{"compound": "Al₆P₃As₂Sb", "space_group": "C2, monoclinic", "system": "neutral antisite phosphorus on the arsenic sublattice (PAs), supercell of 36 atoms", "method": "PBEsol", "computed max. energy gap near EF [eV]": 0.890, "computed E_LUMO − E_HOMO [eV]": 0.890}
{"compound": "BiSbSeTe₂", "space_group": "R3m, rhombohedral", "system": "freestanding sheet, 1L nanosheet", "method": "PBE", "CBM depth below vacuum [eV]": 4.37}
{"compound": "cubic CaF₂", "system": "neutral calcium vacancy defect (VCa), 24-atom host supercell, Ca-rich regime", "method": "PBE+D2", "remark": "doubtful: it includes the strain energy of another functional's geometry", "formation enthalpy [eV]": 13.92}
{"compound": "Cd₂Zn₂S₃Te", "space_group": "P3m1, trigonal", "method": "MS2", "remark": "doubtful: it includes the strain energy of another functional's geometry", "ΔHf [eV atom⁻¹]": -0.55}
{"compound": "Y₂ScAlN₄", "space_group": "R3m, rhombohedral", "system": "(112̄0) surface, film thickness 4.9 Å", "method": "PBE", "computed energy gap [eV]": 0.40}
{"compound": "TaNb₃", "space_group": "Fm3̄m, cubic", "method": "WC", "remark": "doubtful: it includes the strain energy of another functional's geometry", "mixing enthalpy (reference states: Ta and Nb, both in space group Im3̄m) [meV per atom]": -0.557}
{"compound": "CaCd₂P₂", "space_group": "P3̄m1, trigonal", "system": "silicon-for-phosphorus substitution (SiP), 1 of 12 replaced", "method": "r2SCAN", "remark": "doubtful", "net μ_spin per cell [Bohr magnetons]": 0.011, "maximum local spin moment [Bohr magnetons]": 0.001}
{"compound": "4H-Au", "space_group": "P63/mmc", "system": "(0001) surface, 4.8 Å film", "method": "RPBE", "remark": "doubtful: it includes the strain energy of another functional's geometry", "surface formation energy [J m-2]": 0.31, "lab value": "Au (fcc, Fm-3m): mean surface energy = 1.4 J/m² (solid surface tension)"}
{"compound": "chalcostibite CuSbS₂", "space_group": "Pnma, orthorhombic", "system": "(100) surface, film thickness 9.2 Å", "method": "PET-OMat-S (machine-learned potential)", "surface formation energy [J m-2]": 0.33}
{"compound": "orthorhombic PtSi", "space_group": "Pnma", "system": "(001) surface, 11.8 Å film", "method": "PBEsol", "DOS near EF (about ±0.2 eV) [states/eV per atom]": 0.294}
{"compound": "LaMnSi2", "space_group": "Cmcm", "system": "(001) surface, 6.0 Å film", "method": "PET-OMat-S (machine-learned potential)", "surface formation energy [J m-2]": 1.28}
{"compound": "rock-salt SnP", "space_group": "Fm3̄m, cubic", "system": "neutral phosphorus vacancy defect (VP), 32-atom host supercell, P-rich regime", "method": "optB86b-vdW", "remark": "doubtful: it includes the strain energy of another functional's geometry", "formation enthalpy [eV]": 1.00}
{"compound": "CaBe₂CS", "space_group": "P3m1, trigonal", "system": "(112̄0) surface, film thickness 6.9 Å", "method": "PBEsol", "CBM depth below vacuum [eV]": 1.57}
{"compound": "BeZnSi₂C₂S₂", "system": "freestanding sheet", "method": "vdW-DF-cx", "DOS near EF (about ±0.4 eV) [states/eV per atom]": 0.159}
{"compound": "Ni₃Sn₄", "space_group": "C2/m, monoclinic", "system": "(001) surface, film thickness 5.0 Å", "method": "PBEsol", "surface formation energy [J m-2]": 1.02}
{"compound": "1T-TiSe2", "space_group": "P-3m1", "method": "r²SCAN+D3(BJ)", "ΔHf [eV atom⁻¹]": -1.31}
{"compound": "Ru₂GeSi", "space_group": "P2₁, monoclinic", "system": "(100) surface, film thickness 9.6 Å", "method": "PBE", "surface formation energy [J m-2]": 1.77}
{"compound": "SnGe₂O₆", "space_group": "C2, monoclinic", "method": "LDA", "Debye temperature ΘD from the average sound velocity [K]": 257.9}
{"compound": "MgCdZnS3", "space_group": "C2221", "method": "PBEsol", "static relative permittivity": 8.4}
{"compound": "LiPdAgIn", "space_group": "F4̄3m, cubic", "system": "(110) surface, film thickness 9.0 Å", "method": "PBE", "electron work function [eV]": 4.19}
{"compound": "HfZrSi₂O₈", "space_group": "I4̄m2, tetragonal", "system": "aluminum-for-silicon substitution (AlSi) (site 1 of 2), 1 of 6 replaced", "method": "PBE", "remark": "doubtful: the moment doesn't fit the electron count, so bands are partly filled on this k-mesh", "computed max. energy gap near EF [eV]": 4.515, "computed E_LUMO − E_HOMO [eV]": 0.000}
{"compound": "defect chalcopyrite CdIn2Se4", "space_group": "I-4", "method": "rSCAN", "computed energy gap [eV]": 1.31, "lab value": "band gap = 1.3 eV (β, indirect, absorption edge)"}
{"compound": "TeSe₅", "space_group": "P1, triclinic", "method": "RPBE", "computed max. energy gap near EF [eV]": 0.762, "computed E_LUMO − E_HOMO [eV]": 0.762}
{"compound": "Cd₃HgTe₄", "space_group": "Pm3̄m, cubic", "method": "LDA", "theoretical density [g/cm^3]": 8.264, "mean nearest-neighbour distance [angstrom]": 2.975, "unit-cell edge length a [angstrom]": 5.950, "average bond length from Cd to its 6 closest atoms [angstrom]": 2.975, "average bond length from Hg to its 6 closest atoms [angstrom]": 2.975}